Simulation summary

β-trisilicon tetranitride (P63/m, #176), K_Si center, q = -3, K relaxed off-site to a vacancy–interstitial-like geometry, no electron–phonon scattering, defect density 1e20 cm⁻³, isotropic average
functional: HSE06 (partly with r²SCAN force constants) + T-matrix and Boltzmann transport
remark: the same calculation in r2SCAN missed its lab check on dopants that give free carriers; the defect's scattering is probably a little low; this method makes the pure crystal's conductivity far too high; a defect's relative effect may be much too large; rough, as a distortion around the defect is nearly unstable
suppression of the phonon thermal conductivity at 300 K: 63 %

zinc-blende GaSb (F-43m), O on Sb's site, charge -1, O relaxed off the site, no free-carrier scattering, 1e20 defects/cm³
functional: PBEsol (partly with r²SCAN force constants) + T-matrix and Boltzmann transport
remark: the same calculation in r2SCAN missed its lab check on dopants that give free carriers; the defect's scattering is probably a little low; from a small supercell, whose images affect the defect strongly; the host's gap nearly or wholly closes in this functional; sensitive to a small gap between the defect's levels
suppression of the phonon thermal conductivity at 300 K: 68 %
added lattice thermal resistivity Δ(1/κL) at 300 K: 70 m K/kW

zinc-blende aluminium antimonide, Mg_i center, q = +2, defect density 1×10²⁰ cm⁻³, without phonon-carrier scattering
functional: PBEsol (partly with r²SCAN force constants) + T-matrix and Boltzmann transport
remark: the same calculation in r2SCAN missed its lab check on dopants that give free carriers; the defect's scattering is probably a little low
suppression of the phonon thermal conductivity at 300 K: 29 %
added lattice thermal resistivity Δ(1/κL) at 300 K: 10 m K/kW

c-diindium trioxide, N_O center, q = -1, defect density 1×10²⁰ cm⁻³, without phonon-carrier scattering
functional: HSE06 (partly with r²SCAN force constants) + T-matrix and Boltzmann transport
remark: the same calculation in r2SCAN missed its lab check on dopants that give free carriers; the defect's scattering is probably a little low
suppression of the phonon thermal conductivity at 300 K: 1.6 %
added lattice thermal resistivity Δ(1/κL) at 300 K: 1.3 m K/kW